At the MACE-MPA-0 (machine-learned potential) level, VNb₃Mo₃Al [R3, rhombohedral] (remark: without LO-TO splitting) shows an ω_max(Γ) of 301 cm-1.